First-principles data

crystal; space group; case; functional; remark; result
Bi4Ag4Se7S; R3m, no. 160; neutral Se_{Bi} (next to 1 S and 5 Se), supercell size: 32 atoms, reference: pure elements; PET-MAD-S 1.6 (machine-learned potential); -; energy of formation 1.65 eV
Ni2Co2Ru; R-3m, no. 166; -; GGA-PBE; doubtful; "DOS within ~0.4 eV of EF 1.329 states/eV per atom; largest on-site spin moment 1.768 μ_B"
GeSb2Te4; R3m, no. 160; I_{Te} (next to 3 Ge and 3 Sb), 6.25% I-doped; LDA; -; calculated gap between the highest occupied and lowest unoccupied levels 0.000 eV
ZnCo(10-10) surface; P63/mmc, no. 194; 9.0 Å slab; GGA-PBE; -; "DOS within ~0.2 eV of EF 0.907 states/eV per atom; spin polarization P close to the Fermi level -58.29 %; largest on-site spin moment 1.509 μ_B"
ordered Ta0.4Nb0.6P; P-6m2, no. 187; neutral V_{P} (site 2 of 3), supercell size: 30 atoms, reference: pure elements; GGA-PBEsol; doubtful; energy of formation 4.17 eV
GaInY2O6; R3, no. 146; -; LDA; -; energy of mixing ΔE_mix (reference states: YInO3 and YGaO3, both in space group R32) -3.942 meV per atom
Al2Ga3P2As3; Imm2, no. 44; Fe_{Ga} (site 2 of 2), 16.7% Fe-doped; GGA-PBE; doubtful: the moment doesn't fit the electron count, so bands are partly filled on this k-mesh; "M_tot per cell 3.962 μ_B; largest on-site spin moment 3.026 μ_B"
scheelite-type BaWO4; I41/a; -; MACE-MPA-0 (machine-learned potential); -; cell volume per atom 17.6 Å³/atom
Cu5Pt; C2/m, no. 12; -; r²SCAN; -; min. internuclear distance 2.480 Å
ordered Ta0.5Nb1.5O5; P1, no. 1; -; r²SCAN; doubtful: it includes the strain energy of another functional's geometry; ΔEf -2.94 eV/atom
hcp Li; P63/mmc; W substituting for Li, 1 in 48; TPSS; -; ΔE_sub 4.59 eV
ordered NiP0.5As0.5; P-6m2, no. 187; -; LDA; -; "DOS within ~0.2 eV of EF 0.488 states/eV per atom; mean Fermi velocity ⟨vF⟩ 5.607 10⁵ m/s"